Computed values

TiCu [Pnma, No. 62] by PET-OMAD-S (machine-learned potential) -> bulk modulus 130 GPa
MnV(110) slab [Pm-3m, No. 221], 10.1 Å thick film by DFT-PBE (remark: doubtful) -> work function 4.75 eV
Ga2ScAlSe6 [R3, No. 146] by DFT-PBEsol -> mean electron mass 0.13 electron masses
AgCuAl [P3m1, No. 156] by DFT-PBEsol -> lowest optical phonon at the zone centre (negative if imaginary) 83.83 cm⁻¹
InLiO(110) slab [P4/mmm, No. 123], 8.6 Å thick film by PW91 -> density of states within about 0.2 eV of the Fermi level 0.163 states/eV per atom
GaAl2As2Sb [P3m1], (11-20) surface, 6.2 Å film by DFT-PBEsol -> ionization potential 5.11 eV
Janus SnSSe [P3m1], sheet, 4 layers by r2SCAN+rVV10 (remark: doubtful) -> electron affinity 5.94 eV
HfPtS2Se2 [Pm], neutral S-on-Pt antisite, 24-atom cell by r2SCAN+D3(BJ) -> mean outward shift of the defect site's first shell of neighbours 0.041 Å, largest shift of a host atom 0.295 Å
CuIn2(010) slab [C2/m, No. 12], 6.9 Å thick film by DFT-PBEsol -> work function 4.32 eV
wurtzite GaN [P63mc], O substituting for N, under +2% of biaxial strain in the (0001) plane, 6.25% O by DFT-PBEsol -> lattice constant a 3.245 Å, lattice constant c 5.174 Å, mean distance from the doped site to its 4 nearest neighbours 2.044 Å, change in volume per atom 0.732 %
Sr2HfZrO6 [I4/m, No. 87] by MACE-MPA-0 (machine-learned potential) -> energy of formation -3.47 eV per atom
PdNiGeSi [P21/m] by DFT-PBEsol -> volume 13.9 Å³ per atom